Computed values

α-cristobalite SiO$_{2}$(101) with a single-silanol density of 4.9 nm⁻², band of the antisymmetric N-H stretch of weakly hydrogen-bonded NH2 bonded to N (one mode per cell) at the reacting site after the step O-MoCl4* + N2H4 → O-MoCl3(NHNH2)* + HCl (earlier: MoCl5 binds at O-H and loses Cl as HCl), cell covering 1.6 square nanometres by r²SCAN+rVV10 (remark: not checked against measurements; the product may have lower forms) => infrared band strength per cell for out-of-plane polarisation 0.9 km/mol